Computed values

## Zr3N4 (P63)
PBE results
theoretical density: 5.13 g/cm³
ΔE vs. competing phases: 106 meV per atom
cohesive energy per atom: 7.10 eV/atom
experiment: Zr3N4 (cubic (c-Zr3N4), I-43d): density 7.15 g/cm³

## CoFeP (Pnma)
PBE results
theoretical density: 7.42 g/cm³
ΔE vs. competing phases: -29 meV per atom
cohesive energy per atom: 5.03 eV/atom
N(E_F): 0.25 per eV per atom

## HfZrBr4 (Pm)
r2SCAN+rVV10 results
theoretical density: 6.67 g/cm³
cohesive energy per atom: 4.52 eV/atom

## ScMn2CuSe4 (P42/nmc)
PBE results
theoretical density: 3.99 g/cm³
ΔE vs. competing phases: 15 meV per atom
cohesive energy per atom: 4.02 eV/atom

## CuCsO2 (Fd-3m)
r2SCAN+rVV10 results
theoretical density: 5.20 g/cm³
cohesive energy per atom: 3.58 eV/atom
N(E_F): 0.499 per eV per atom

## Ta7Ge (Im-3m)
PBE results
theoretical density: 15.63 g/cm³
cohesive energy per atom: 7.64 eV/atom
N(E_F): 0.72 per eV per atom

## AuSiP (P213)
r2SCAN results
theoretical density: 6.91 g/cm³
ΔE vs. competing phases: 236 meV per atom
cohesive energy per atom: 3.83 eV/atom

## Bi2HgRa2 (Cmc21)
r2SCAN+rVV10 results
theoretical density: 8.46 g/cm³
cohesive energy per atom: 2.64 eV/atom
N(E_F): 0.01 per eV per atom